Crystal; Symmetry; System; Theory; Remark; Result
cubic LaNiBi; F-43m, No. 216; shear strain of +3.6% between the [001] and [110] directions; PET-OMat-S (machine-learned potential); -; "energy relative to the unstrained cell 2.603 meV/atom; shear stress 0.902 GPa"
rhombohedral Cr2MoRu; R-3m, No. 166; -; r²SCAN; -; energy of formation 0.29 eV per atom
RbCO3; R-3c; -; PBEsol; -; lowest optical phonon at the zone centre (negative if imaginary) 36.75 cm⁻¹
triclinic MnAsSe4; P-1, No. 2; -; HSEsol; -; net moment 0.40 μB per atom
CsSrInI6; P312; -; LC-ωPBE+SOC; -; calculated smallest direct gap 7.276 eV
tetragonal Zr2TiAg; P4/mmm, No. 123; -; HSE06; -; "elastic constant C13 84.09 GPa; elastic constant C33 152.8 GPa; elastic constant C44 70.00 GPa; Poisson's ratio (Hill average) 0.276; longitudinal speed of sound in a polycrystal 5.075 km/s; transverse speed of sound in a polycrystal 2.823 km/s"
cubic KBaP; F-43m, No. 216; -; PBEsol; -; volume 35.6 Å³ per atom
orthorhombic MgHg3O4; Pmmm, No. 47; -; PBEsol; -; volume 13.3 Å³ per atom
tetragonal Al5P2As3; I-4m2, No. 119; -1% (110) biaxial strain; PBEsol; -; volume 21.6 Å³ per atom
cubic ZrRhNiGa; F-43m, No. 216; -; HSE06; -; "density of states within about 0.2 eV of the Fermi level 0.577 states/eV per atom; mean Fermi velocity 4.682 10⁵ m/s; elastic constant C11 167.1 GPa; elastic constant C12 185.3 GPa; elastic constant C44 45.72 GPa"
monoclinic Cs2SrMg2S4; C2/m, No. 12; -; r²SCAN; -; volume 29.9 Å³ per atom
monoclinic Bi3SbO2Te4; Cm, No. 8; lattice fixed to that of Bi3SbO2Se4; r²SCAN; doubtful; static permittivity 53.3